Computed values

Formula & Symmetry & Method & Difference between the maximum and minimum plasma frequencies [eV] \\
\hline
SrNi3Ge2 & P63/mmc & derived from a sum over the Fermi surface (r2SCAN on LDA's structure, without spin-orbit coupling) & 4.76 \\
rhombohedral Zr$_{4}$P$_{3}$Te$_{2}$ & R$\bar{3}$m & r2SCAN+rVV10 & 0.83 \\